Be3PtSc2 (P63/mmc) was studied in a learned potential, on a structure that the potential relaxed and DFT didn't, where its V_MLIP (MLIP-relaxed geometry, not DFT-relaxed) equals 13.67 Å³/atom, its E_f (MLIP energy and geometry, not DFT-relaxed) equals -0.541 eV atom⁻¹ and its machine-learned force field energy above the hull of competing phases (MLFF-optimised geometry, not optimised by DFT) equals 45 meV/atom.
Within a learned potential, on a structure that the potential relaxed and DFT didn't, Al2ZnRe6 (Fmmm) is found to have a V_MLIP (MLIP-relaxed geometry, not DFT-relaxed) of 14.19 Å³/atom, an E_f (MLIP energy and geometry, not DFT-relaxed) of -0.131 eV atom⁻¹ and a machine-learned force field energy above the hull of competing phases (MLFF-optimised geometry, not optimised by DFT) of 46 meV/atom.
Within a learned potential, on a structure that the potential relaxed and DFT didn't, AlZnMo8 (P4/nmm) is found to have a V_MLIP (MLIP-relaxed geometry, not DFT-relaxed) of 15.27 Å³/atom, an E_f (MLIP energy and geometry, not DFT-relaxed) of 0.096 eV atom⁻¹ and a machine-learned force field energy above the hull of competing phases (MLFF-optimised geometry, not optimised by DFT) of 192 meV/atom.
In2Rh3Hf (Cmmm) was studied in a learned potential, on a structure that the potential relaxed and DFT didn't, where its V_MLIP (MLIP-relaxed geometry, not DFT-relaxed) equals 16.35 Å³/atom, its E_f (MLIP energy and geometry, not DFT-relaxed) equals -0.751 eV atom⁻¹ and its machine-learned force field energy above the hull of competing phases (MLFF-optimised geometry, not optimised by DFT) equals 16 meV/atom.